Calculated properties

formula & symmetry & case & functional & mean absolute spin magnetic moment within Hf atomic spheres [μB] & mean absolute spin magnetic moment within Sc atomic spheres [μB] & mean absolute spin magnetic moment within Co atomic spheres [μB] \\
\hline
Hf0.75Sc0.25CoGe & Pnma & random alloy & DFT (r2SCAN) & 0.05 & 0.10 & 0.92 \\